Computed values

Q: What does DFT (PBEsol) give for ordered Hf0.2Zr0.8O2 (space group R-3m, no. 166) (external pressure of 10 GPa)?
A: The volume is 10.4 Å³/atom.

Task: estimate the DFT (PBEsol) result for SbAuNAs (space group R3m, no. 160) (external pressure of 3 GPa).
Answer: volume 19.9 Å³/atom

Q: What does DFT (LDA) give for CuHFCl (space group R3m) (+2% biaxial strain in the (0001) plane) (remark: doubtful)?
A: The hole mass (harmonic mean over directions) is 0.799 m_e.

Task: estimate the DFT (PBEsol) result for Fe2PtNi (space group P3m1, no. 156) (at the lattice parameters of Ru2PtNi).
Answer: density of states within about 0.2 eV of the Fermi level 1.155 states/eV per atom, mean Fermi velocity 2.604 10⁵ m/s, spin polarisation near the Fermi level -67.27 % and largest spin moment on one atom 2.785 μB

Q: What does DFT (PBEsol) give for TiIrCo2Si4 (space group Pm, no. 6) (external pressure of 8 GPa)?
A: The lattice constant a is 5.046 Å, the lattice constant b is 3.648 Å, the lattice constant c is 5.632 Å, the density is 8.195 g/cm³, the mean distance to the nearest neighbour is 2.382 Å and the shortest distance from Ti to its first shell of neighbours is 2.470 Å.

Task: estimate the GLLB-SC result for CuAgCl2 (space group P-4m2, no. 115) (external pressure of 1 GPa).
Answer: calculated smallest direct gap 2.171 eV

Q: What does DFT (PBE) give for a two-dimensional (2D) nanosheet of GdLuBr6?
A: The mean distance to the nearest neighbour is 2.770 Å, the height between the outermost atoms is 3.209 Å, the lattice constant a is 7.218 Å and the mean distance from the Lu site to its 6 nearest neighbours is 2.759 Å.

Task: estimate the DFT (PBE) result for LaYAl2O6 (space group P-3m1).
Answer: calculated band gap 3.40 eV

Task: estimate the DFT (PBEsol) result for MnCo3 (space group P4/mmm, no. 123).
Answer: volume 11.0 Å³/atom

Q: What does PET-OMAD-S (machine-learned potential) give for Ru6Ge2Si (space group P-6, no. 174) ((0001) plane strained biaxially by +0.5%)?
A: The energy relative to the unstrained cell is 0.811 meV/atom and the mean in-plane stress, positive in tension is 1.866 GPa.

Task: estimate the GFN1-xTB (tight binding) result for ordered InP0.5As0.5 (space group Cm, no. 8).
Answer: volume 27.3 Å³/atom

Q: What does LDA (VWN) give for Na2LaYO4 (space group C2/m, no. 12) (-2% [100] uniaxial strain)?
A: The hole mass (harmonic mean over directions) is 1.445 m_e.

Q: What does DFT (PBEsol) give for TaNb2P3 (space group P-6m2, no. 187)?
A: The density of states within about 0.2 eV of the Fermi level is 0.203 states/eV per atom.

Task: estimate the hybrid DFT (HSE06) result for Mo2S2SeTe (space group P3m1, no. 156) ((0001) plane strained biaxially by -2%).
Answer: calculated smallest direct gap 1.718 eV

Task: estimate the TPSS result for SnGe2O6 (space group C2, no. 5) ((001) plane strained biaxially by -2.4%).
Answer: mean electron effective mass 0.40 m_e

Task: estimate the DFT (PBEsol) result for FePO3 (space group R3m, no. 160) ((0001) plane strained biaxially by -1%).
Answer: lattice constant a 5.380 Å, lattice constant c 7.435 Å, density 3.604 g/cm³, mean distance to the nearest neighbour 1.702 Å, shortest distance from Fe to its first shell of neighbours 1.891 Å and longest distance from Fe to its first shell of neighbours 1.891 Å